Computed values

AgCuRh2O4 (silver copper rhodium oxide) in R-3m, pair: Ag Cu
functional: PET-MAD scaled to r²SCAN+U, in a cluster expansion on structures that the potential relaxed and DFT didn't
antisite fraction at 1000 K (MLIP cluster expansion scaled to DFT): 32.4 %
ordering energy from an MLIP-based cluster expansion, scaled to DFT: 14 meV per atom

Os5Al3 in P4/mmm
functional: DFT-r2SCAN
bulk elastic modulus: 289 GPa

Cu2BaSiTe4 in Cc, temperature: 600, bands: hse06, carriers: holes, doping: 19
functional: perturbation theory (r²SCAN)
ε_inf specified in the AMSET settings: 8.9

Ga7AsN6 in R3
functional: DFT-r2SCAN
r2SCAN-calculated ε_inf: 6.66